1. clean (110)-oriented RuAl surface, surface Ru atom (bonded to 6 Al and 4 Ru, and to O and C of the adsorbate; 0.1 Å above the adsorbate-free surface's top heavy atom) beside reacted Co(CO)3(NO) (split into C2CoNO3 (on Al and Ru) and CO (on Ru)), θ = 1.00 nm⁻²: PBEsol ΔSCF on r2SCAN+rVV10 geometries (remark: its lab check passed, but had no case like this; other products may be lower) ΔBE(Ru 3d5/2) vs. the substrate peak 0.10 eV